DFT results

crystal	case	theory	remark	energy relative to the bulk cubic (fluorite, Fm-3m) phase and free H2O at 0 K [meV per cation]
self-standing CeO2(100) film of 6 cationic layers derived from the bulk Fm-3m fluorite structure	with 1 H2O taken up on each face per 29 Å² cell	r2SCAN on r2SCAN+rVV10 geometries	not checked against measurements	239.6